Calculations on Cs1 Cu1 Mg1 Te2 [Cmme] with r2SCAN yield a computed band gap of 2.17 eV.

Calculations on O7 Te2 Y2 [P2/c] with a fit to the RPA's screening (on r2SCAN's bands) yield an inverse range of the dielectric screening of 1.36 Å⁻¹.

Calculations on Ba5 In2 Ir4 O24 Sc2 Sr7 [P2] with r2SCAN yield a magnetic moment of 0.00 μB/atom.

With r2SCAN, we obtain for K2Li6CeO6 [R-3] a weighted surface energy of the Wulff shape of 0.59 J/m², a Wulff area ratio A_{hkl}/A_total for the dominant form of 63 %, a flatness of the equilibrium crystal habit of 1, an equilibrium crystal shape (ECS) elongation of 1.31 and an E_form (5 nm NP) of -2.100 eV atom⁻¹.